Within DFT-r2SCAN, tetragonal SnLaCa2 in P4/mmm is found to have a plasma frequency of 2.77 eV, a rms Fermi velocity of 4.25 ×10⁵ m/s, a resistivity times mean free path of 27.8 ×10⁻¹⁶ Ω m², a lowest plasma frequency of 2.31 eV, a highest plasma frequency of 2.97 eV and a resistivity times mean free path along best axis of 24.3 ×10⁻¹⁶ Ω m².
Within DFT-r2SCAN, orthorhombic Ga9Pt2Er3 in Immm is found to have a plasma frequency of 4.10 eV, a rms Fermi velocity of 6.52 ×10⁵ m/s, a resistivity times mean free path of 20.4 ×10⁻¹⁶ Ω m², a lowest plasma frequency of 2.87 eV, a highest plasma frequency of 4.66 eV and a resistivity times mean free path along best axis of 15.7 ×10⁻¹⁶ Ω m².
tetragonal CoMn4V3 in P4/mmm was studied in DFT-r2SCAN, where its plasma frequency equals 3.33 eV, its rms Fermi velocity equals 3.26 ×10⁵ m/s, its resistivity times mean free path equals 16.9 ×10⁻¹⁶ Ω m², its lowest plasma frequency equals 3.23 eV, its highest plasma frequency equals 3.37 eV and its resistivity times mean free path along best axis equals 15.9 ×10⁻¹⁶ Ω m².
Within DFT-r2SCAN, monoclinic SnPt2Pd6 in C2/m is found to have a plasma frequency of 4.79 eV, a rms Fermi velocity of 3.68 ×10⁵ m/s, a resistivity times mean free path of 9.41 ×10⁻¹⁶ Ω m², a lowest plasma frequency of 4.13 eV, a highest plasma frequency of 5.31 eV and a resistivity times mean free path along best axis of 8.24 ×10⁻¹⁶ Ω m².
Within r2SCAN+U, Sr2CuAtO6 in I4/m is found to have a plasma frequency of 0.74 eV, a rms Fermi velocity of 3.23 ×10⁵ m/s, a resistivity times mean free path of 315 ×10⁻¹⁶ Ω m², a lowest plasma frequency of 0.53 eV, a highest plasma frequency of 1.04 eV and a resistivity times mean free path along best axis of 182 ×10⁻¹⁶ Ω m².
Within DFT-r2SCAN, LaRh2Ir in R-3m is found to have a plasma frequency of 3.15 eV, a rms Fermi velocity of 2.85 ×10⁵ m/s, a resistivity times mean free path of 15.2 ×10⁻¹⁶ Ω m², a lowest plasma frequency of 2.97 eV, a highest plasma frequency of 3.24 eV and a resistivity times mean free path along best axis of 14.5 ×10⁻¹⁶ Ω m².
tetragonal In7AuCa2 in P-4m2 was studied in DFT-r2SCAN, where its plasma frequency equals 4.34 eV, its rms Fermi velocity equals 9.40 ×10⁵ m/s, its resistivity times mean free path equals 25.5 ×10⁻¹⁶ Ω m², its lowest plasma frequency equals 2.26 eV, its highest plasma frequency equals 5.07 eV and its resistivity times mean free path along best axis equals 18.9 ×10⁻¹⁶ Ω m².
monoclinic Zr2PdSe6 in C2/m was studied in r2SCAN+rVV10, where its plasma frequency equals 2.25 eV, its rms Fermi velocity equals 3.55 ×10⁵ m/s, its resistivity times mean free path equals 37.1 ×10⁻¹⁶ Ω m², its lowest plasma frequency equals 0.38 eV, its highest plasma frequency equals 3.32 eV and its resistivity times mean free path along best axis equals 18.1 ×10⁻¹⁶ Ω m².
tetragonal BiSn8 in I4/mmm was studied in DFT-r2SCAN, where its plasma frequency equals 9.41 eV, its rms Fermi velocity equals 13.4 ×10⁵ m/s, its resistivity times mean free path equals 7.81 ×10⁻¹⁶ Ω m², its lowest plasma frequency equals 8.95 eV, its highest plasma frequency equals 10.26 eV and its resistivity times mean free path along best axis equals 6.45 ×10⁻¹⁶ Ω m².
tetragonal SnAlPd6 in P4/mmm was studied in DFT-r2SCAN, where its plasma frequency equals 4.03 eV, its rms Fermi velocity equals 3.80 ×10⁵ m/s, its resistivity times mean free path equals 13.2 ×10⁻¹⁶ Ω m², its lowest plasma frequency equals 3.99 eV, its highest plasma frequency equals 4.12 eV and its resistivity times mean free path along best axis equals 12.2 ×10⁻¹⁶ Ω m².
trigonal Rh9La3P2 in P-3m1 was studied in DFT-r2SCAN, where its plasma frequency equals 2.67 eV, its rms Fermi velocity equals 2.80 ×10⁵ m/s, its resistivity times mean free path equals 24.0 ×10⁻¹⁶ Ω m², its lowest plasma frequency equals 2.31 eV, its highest plasma frequency equals 2.83 eV and its resistivity times mean free path along best axis equals 21.9 ×10⁻¹⁶ Ω m².
Within DFT-r2SCAN, Y3Cu4Zn2 in C2/m is found to have a plasma frequency of 4.80 eV, a rms Fermi velocity of 4.69 ×10⁵ m/s, a resistivity times mean free path of 11.3 ×10⁻¹⁶ Ω m², a lowest plasma frequency of 4.14 eV, a highest plasma frequency of 5.39 eV and a resistivity times mean free path along best axis of 9.61 ×10⁻¹⁶ Ω m².
monoclinic MnY3Te in P21/m was studied in r2SCAN+rVV10, where its plasma frequency equals 1.56 eV, its rms Fermi velocity equals 1.89 ×10⁵ m/s, its resistivity times mean free path equals 43.1 ×10⁻¹⁶ Ω m², its lowest plasma frequency equals 0.93 eV, its highest plasma frequency equals 2.22 eV and its resistivity times mean free path along best axis equals 23.9 ×10⁻¹⁶ Ω m².
orthorhombic CuRhCa3 in Pmmn was studied in DFT-r2SCAN, where its plasma frequency equals 3.36 eV, its rms Fermi velocity equals 5.17 ×10⁵ m/s, its resistivity times mean free path equals 23.4 ×10⁻¹⁶ Ω m², its lowest plasma frequency equals 2.87 eV, its highest plasma frequency equals 3.96 eV and its resistivity times mean free path along best axis equals 16.9 ×10⁻¹⁶ Ω m².
Within r2SCAN+rVV10, monoclinic Hf2GaTe4 in C2/m is found to have a plasma frequency of 2.94 eV, a rms Fermi velocity of 5.39 ×10⁵ m/s, a resistivity times mean free path of 31.3 ×10⁻¹⁶ Ω m², a lowest plasma frequency of 1.86 eV, a highest plasma frequency of 3.49 eV and a resistivity times mean free path along best axis of 21.8 ×10⁻¹⁶ Ω m².
monoclinic CuPtSb4 in P21/c was studied in DFT-r2SCAN, where its plasma frequency equals 3.92 eV, its rms Fermi velocity equals 5.46 ×10⁵ m/s, its resistivity times mean free path equals 18.8 ×10⁻¹⁶ Ω m², its lowest plasma frequency equals 3.69 eV, its highest plasma frequency equals 4.04 eV and its resistivity times mean free path along best axis equals 17.3 ×10⁻¹⁶ Ω m².
Mn3Pd4Ge in I4/mmm was studied in DFT-r2SCAN, where its plasma frequency equals 3.38 eV, its rms Fermi velocity equals 4.61 ×10⁵ m/s, its resistivity times mean free path equals 21.9 ×10⁻¹⁶ Ω m², its lowest plasma frequency equals 3.12 eV, its highest plasma frequency equals 3.51 eV and its resistivity times mean free path along best axis equals 19.9 ×10⁻¹⁶ Ω m².
tetragonal ZnRh5Mg2Si2 in P4/mbm was studied in DFT-r2SCAN, where its plasma frequency equals 2.84 eV, its rms Fermi velocity equals 4.15 ×10⁵ m/s, its resistivity times mean free path equals 29.2 ×10⁻¹⁶ Ω m², its lowest plasma frequency equals 2.11 eV, its highest plasma frequency equals 3.91 eV and its resistivity times mean free path along best axis equals 15.7 ×10⁻¹⁶ Ω m².
tetragonal IrMnO4 in I41md was studied in r2SCAN+U, where its plasma frequency equals 1.75 eV, its rms Fermi velocity equals 2.01 ×10⁵ m/s, its resistivity times mean free path equals 36.1 ×10⁻¹⁶ Ω m², its lowest plasma frequency equals 1.45 eV, its highest plasma frequency equals 1.88 eV and its resistivity times mean free path along best axis equals 31.5 ×10⁻¹⁶ Ω m².
NiRhIr2 in I-4m2 was studied in DFT-r2SCAN, where its plasma frequency equals 6.10 eV, its rms Fermi velocity equals 4.14 ×10⁵ m/s, its resistivity times mean free path equals 6.15 ×10⁻¹⁶ Ω m², its lowest plasma frequency equals 4.33 eV, its highest plasma frequency equals 6.81 eV and its resistivity times mean free path along best axis equals 5.18 ×10⁻¹⁶ Ω m².
orthorhombic PdRhZr2 in Pmc21 was studied in DFT-r2SCAN, where its plasma frequency equals 3.00 eV, its rms Fermi velocity equals 2.91 ×10⁵ m/s, its resistivity times mean free path equals 17.4 ×10⁻¹⁶ Ω m², its lowest plasma frequency equals 2.76 eV, its highest plasma frequency equals 3.13 eV and its resistivity times mean free path along best axis equals 15.8 ×10⁻¹⁶ Ω m².
YAuAl4 in Cmcm was studied in DFT-r2SCAN, where its plasma frequency equals 3.94 eV, its rms Fermi velocity equals 6.65 ×10⁵ m/s, its resistivity times mean free path equals 22.7 ×10⁻¹⁶ Ω m², its lowest plasma frequency equals 3.83 eV, its highest plasma frequency equals 4.03 eV and its resistivity times mean free path along best axis equals 20.5 ×10⁻¹⁶ Ω m².
Within DFT-r2SCAN, monoclinic SnSc6As2S3 in C2/m is found to have a plasma frequency of 3.71 eV, a rms Fermi velocity of 5.36 ×10⁵ m/s, a resistivity times mean free path of 20.7 ×10⁻¹⁶ Ω m², a lowest plasma frequency of 3.54 eV, a highest plasma frequency of 3.95 eV and a resistivity times mean free path along best axis of 19.7 ×10⁻¹⁶ Ω m².
hexagonal Lu5Si3B in P63/mcm was studied in DFT-r2SCAN, where its plasma frequency equals 2.53 eV, its rms Fermi velocity equals 2.68 ×10⁵ m/s, its resistivity times mean free path equals 22.4 ×10⁻¹⁶ Ω m², its lowest plasma frequency equals 1.97 eV, its highest plasma frequency equals 3.38 eV and its resistivity times mean free path along best axis equals 12.7 ×10⁻¹⁶ Ω m².
orthorhombic Mo6W5Sc in Immm was studied in DFT-r2SCAN, where its plasma frequency equals 6.16 eV, its rms Fermi velocity equals 6.56 ×10⁵ m/s, its resistivity times mean free path equals 8.97 ×10⁻¹⁶ Ω m², its lowest plasma frequency equals 6.09 eV, its highest plasma frequency equals 6.22 eV and its resistivity times mean free path along best axis equals 8.92 ×10⁻¹⁶ Ω m².
hexagonal Ti4GaN2S in P-6m2 was studied in DFT-r2SCAN, where its plasma frequency equals 3.77 eV, its rms Fermi velocity equals 3.54 ×10⁵ m/s, its resistivity times mean free path equals 13.5 ×10⁻¹⁶ Ω m², its lowest plasma frequency equals 2.48 eV, its highest plasma frequency equals 4.27 eV and its resistivity times mean free path along best axis equals 10.6 ×10⁻¹⁶ Ω m².
orthorhombic RhScSi3 in Cmmm was studied in DFT-r2SCAN, where its plasma frequency equals 4.06 eV, its rms Fermi velocity equals 5.20 ×10⁵ m/s, its resistivity times mean free path equals 17.0 ×10⁻¹⁶ Ω m², its lowest plasma frequency equals 2.66 eV, its highest plasma frequency equals 4.64 eV and its resistivity times mean free path along best axis equals 13.1 ×10⁻¹⁶ Ω m².
Within DFT-r2SCAN, rhombohedral Y3Ca in R-3m is found to have a plasma frequency of 1.76 eV, a rms Fermi velocity of 1.80 ×10⁵ m/s, a resistivity times mean free path of 32.3 ×10⁻¹⁶ Ω m², a lowest plasma frequency of 1.69 eV, a highest plasma frequency of 1.80 eV and a resistivity times mean free path along best axis of 31.7 ×10⁻¹⁶ Ω m².
MnAl10 in Fd-3m was studied in DFT-r2SCAN, where its plasma frequency equals 3.00 eV, its rms Fermi velocity equals 4.04 ×10⁵ m/s, its resistivity times mean free path equals 25.0 ×10⁻¹⁶ Ω m² and its spin polarisation of current equals 21 %.
tetragonal RuSnFeO6 in P42nm was studied in r2SCAN+U, where its plasma frequency equals 0.24 eV, its rms Fermi velocity equals 1.14 ×10⁵ m/s, its lowest plasma frequency equals 0.21 eV, its highest plasma frequency equals 0.30 eV and its spin polarisation of current equals 55 %.
tetragonal PtRh2Mg3 in P4/mmm was studied in DFT-r2SCAN, where its plasma frequency equals 5.98 eV, its rms Fermi velocity equals 7.36 ×10⁵ m/s, its resistivity times mean free path equals 10.5 ×10⁻¹⁶ Ω m², its lowest plasma frequency equals 5.52 eV, its highest plasma frequency equals 6.20 eV and its resistivity times mean free path along best axis equals 9.63 ×10⁻¹⁶ Ω m².
tetragonal InAg4Mg5 in P4/mmm was studied in DFT-r2SCAN, where its plasma frequency equals 7.13 eV, its rms Fermi velocity equals 11.3 ×10⁵ m/s, its resistivity times mean free path equals 11.8 ×10⁻¹⁶ Ω m², its lowest plasma frequency equals 6.52 eV, its highest plasma frequency equals 7.42 eV and its resistivity times mean free path along best axis equals 10.9 ×10⁻¹⁶ Ω m².